First-principles data

Crystal & Symmetry & Theory & Mean hole mass in HSE06 [mₑ] \\
\hline
rhombohedral HgZn$_{4}$Se$_{5}$ & R3m & HSE06 with spin-orbit coupling where it matters, averaged at 300 K, over all directions & 0.55 \\
monoclinic Cu$_{2}$CdGeTe$_{3}$Se & Cm & HSE06 with spin-orbit coupling where it matters, averaged at 300 K, over all directions & 0.42 \\